Computed values

chromium tetraboride (CrB4) (Immm, #71), +1.6% [100] uniaxial strain
functional: PBEsol
lowest optical phonon frequency at Γ (imaginary shown as negative): 400.3 cm⁻¹